Calculated properties

Calculations on BaPbScNbO6 (R3, rhombohedral) with r²SCAN yield an average electron effective mass of 0.88 m0.

Calculations on C5H10N2Se2 (C2/c, monoclinic) with r²SCAN+D3(BJ) yield an average electron effective mass of 2.21 m0.

Calculations on CaCdMo2O8 (I-4, tetragonal) with r²SCAN yield an average electron effective mass of 1.28 m0.

Calculations on Sr2VO3 (C2/m, monoclinic) with HISS yield an average electron effective mass of 0.75 m0.

With rSCAN, we obtain for KHBr2 (I4/mcm, tetragonal) ([001], [100] shear strain component = +3%) an average electron effective mass of 0.35 m0.

Calculations on chalcopyrite lithium selenogallate (in the unit cell of LiAlSe2) with HSE yield an average electron effective mass of 0.26 m0.

With TASK, we obtain for Na2MgTiS4 (I-42m) an average electron effective mass of 1.58 m0.

With HSE, we obtain for Na2MgSiS4 (I-42m) (on the lattice of Na2MgGeS4) an average electron effective mass of 0.28 m0.

With rev-vdW-DF2, we obtain for IrTe6Br3 (R-3c, rhombohedral) (under uniaxial strain of +1.5% in the [0001] direction, other dimensions fixed) an average electron effective mass of 0.31 m0.

Calculations on GaAlPAs (P3m1, trigonal) (biaxially strained by -1.5% in the (0001) plane) with HSE yield an average electron effective mass of 0.26 m0.

With GGA-PBEsol, we obtain for IrN2 (P21/c) an average electron effective mass of 1.40 m0.

With GGA-PBEsol, we obtain for Ag4Cd2SiGeS8 (Pm, monoclinic) (biaxially strained by +1% in the (001) plane) an average electron effective mass of 0.15 m0.

Calculations on GeSb4STe6 (P-3m1, trigonal) with r²SCAN+rVV10 (remark: doubtful: the gap is so narrow that the bands may be inverted) yield an average electron effective mass of 0.12 m0.

Calculations on Rb2SrCaAsP (Pm, monoclinic) with GGA-PBEsol yield an average electron effective mass of 0.24 m0.

With GGA-PBEsol, we obtain for iron disilicide (Cmce, orthorhombic) (biaxially strained by -1.5% in the (100) plane) (remark: doubtful) an average electron effective mass of 5.08 m0.

Calculations on N-Nb2O5 (C2/m) with HISS yield an average electron effective mass of 0.67 m0. When Nb2O5 (phase not stated) is measured, the electron mass is 3 m_e (density-of-states).

Calculations on Sr2Ca2Sb2S (I4/mmm, tetragonal) with BEEF-vdW yield an average electron effective mass of 0.28 m0.

With GGA-PBEsol, we obtain for LiLuS2 (R-3m, rhombohedral) an average electron effective mass of 0.40 m0.

Calculations on Na2PbHfSe4 (P2/m, monoclinic) with SCAN+rVV10 (remark: doubtful) yield an average electron effective mass of 0.56 m0.

Calculations on Pb2Mg2SSe3 (P4mm) with r²SCAN (remark: doubtful) yield an average electron effective mass of 0.46 m0.

Calculations on MgPbP2 (I-42d, tetragonal) (under uniaxial strain of +2.4% in the [001] direction, other dimensions fixed) with GLLB-SC yield an average electron effective mass of 0.11 m0.

With r²SCAN+D3(BJ)-ATM, we obtain for C4H10N2O4 (P212121) (-1.5% biaxial strain in the (001) plane) an average electron effective mass of 3.25 m0.

Calculations on CuH3NBr (P21) with r²SCAN yield an average electron effective mass of 0.35 m0.

Calculations on C4H4Cl2 (P-1) (at 1.5 GPa) with rVV10 yield an average electron effective mass of 0.98 m0.